First-principles data

SnSiTe3 [#2], indium-for-tin substitution (InSn), sublattice concentration 1/6; DFT-r2SCAN; ΔE_sub 0.00 eV